Computed values

We ran r2SCAN on a neutral zinc vacancy (V_{Zn}) in orthorhombic CdHgZn2Te4 (Pmm2) (32-atom cell) and found that its mean radial shift ⟨Δr⟩ of the defect's first neighbours (negative if inward) is -0.137 Å and its greatest distance moved by any host atom is 0.166 Å.
We ran PBEsol on an yttrium dopant on a lanthanum site (Y_{La}) in hexagonal LaNiCu2 (P63/mmc) (12.5% Y) and found that its density of states within about 0.4 eV of the Fermi energy is 0.709 states/eV per atom.
When tetragonal Sc2Pd2Pb (P4/mbm) is calculated with PET-OMat-S (machine-learned potential), the G_H is 36.66 GPa, the VRH-averaged elastic modulus E is 97.16 GPa, the elastic stiffness c11 is 147.4 GPa, the elastic stiffness c12 is 81.11 GPa, the elastic stiffness c13 is 60.13 GPa and the elastic stiffness c33 is 139.3 GPa.
When the (010) surface plane of orthorhombic La2CoPtGe4 (Amm2) (6.4 Å film) is calculated with PBEsol+DMFT, the largest persistent d-electron local moment in the paramagnet is 0.392 μB, the largest instantaneous d-shell moment m_inst is 1.473 μB and the quasi-particle mass in units of the bare band mass is 1.154.
When a neutral yttrium vacancy (V_{Y}) in tetragonal LaYAgZn (P4mm) (32-atom cell) is calculated with r2SCAN+SOC, the density of states within about 0.4 eV of the Fermi energy is 0.839 states/eV per atom.
When a two-dimensional crystal of rhombohedral aluminium trichloride (AlCl3) (R-3) (4 layers) is calculated with HSE06+D3, the computed bandgap energy is 7.0 eV.
We ran HSE06 on rhombohedral Hf2Mo3Cr (R-3m) and found that its density of states within about 0.4 eV of the Fermi energy is 0.438 states/eV per atom.
When a germanium dopant on an antimony site (Ge_{Sb}) (next to 4 Ga) in orthorhombic Ga3AlSb4 (C2221) (1 in 16) is calculated with r2SCAN (remark: doubtful), the energy of substitution is 0.6 eV.
When the (0001) surface of Ti2Pd2Sn (R-3m) (9.5 Å film) is calculated with PBEsol, the magnetic moment is 0.0 μB per atom.
We ran HSE06 on orthorhombic In2AlAsSb2 (F222) and found that its density of states within about 0.4 eV of the Fermi energy is 0.318 states/eV per atom.
We ran rSCAN on hexagonal Mg7Sb (P-6m2) (remark: doubtful) and found that its density of states within about 0.4 eV of the Fermi energy is 0.372 states/eV per atom.
We ran BEEF-vdW on W substituting for Mo in MoMn2Ga (P4/mmm) (25% W) (remark: doubtful) and found that its net μ_spin per cell is 2.512 μB.
We ran AM05 on orthorhombic YInIr2O7 (Imma) and found that its density of states within about 0.4 eV of the Fermi energy is 0.459 states/eV per atom.
We ran PBEsol on Co3Zn (P4/mmm) (remark: without LO-TO splitting) and found that its maximum zone-center phonon frequency (no LO-TO splitting) is 279 cm^-1.
When the (100) surface plane of tetragonal CaRuRhAs2 (I-4m2) (8.2 Å film) is calculated with r2SCAN, the WF is 4.3 eV.
When a neutral Au-on-Pd antisite in PdAuIn4 (P4/mmm) (24-atom cell) is calculated with PBEsol, the density of states within about 0.4 eV of the Fermi energy is 0.354 states/eV per atom.
When Mn substituting for Ti in Ti2Co3Ni (R-3m) (1 in 8) is calculated with SOGGA, the density of states within about 0.4 eV of the Fermi energy is 1.330 states/eV per atom, the spin polarisation near the Fermi level is -27.32 %, the net μ_spin per cell is 13.33 μB and the highest spin moment of any atom is 3.356 μB.
When a germanium dopant on a zinc site (Ge_{Zn}) (site 1 of 8) in trigonal zinc monosulfide (ZnS) (P3m1) (1 in 24) is calculated with optB88-vdW (remark: doubtful: it includes the strain energy of another functional's geometry), the energy of substitution is 2.1 eV.
When Zr2PdAl3 (P63/mmc) is calculated with WC, the density of states within about 0.4 eV of the Fermi energy is 0.864 states/eV per atom.
When orthorhombic YPt2Ge (Pnma) is calculated with PBEsol, the min. optical phonon freq. at Γ (imag. as negative) is 51.03 cm^-1.
When a manganese dopant on a titanium site (Mn_{Ti}) (12-fold site) in tetragonal Ti5Te4 (I4/m) (10% Mn) is calculated with N12 (remark: doubtful), the net μ_spin per cell is 1.54 μB.
When the (010) surface plane of monoclinic FeSbSe (P21/c) (12.1 Å film) is calculated with r2SCAN+rVV10, the valence band maximum below the vacuum level is 4.8 eV.
When V3Mo2Ru (P4/mmm) is calculated with PBEsol, the density of states within about 0.2 eV of the Fermi energy is 0.699 states/eV per atom.
We ran r2SCAN on the (111) surface plane of cubic Hf2Co6B (Fm-3m) (8.6 Å film) and found that its computed bandgap energy is 0.0 eV.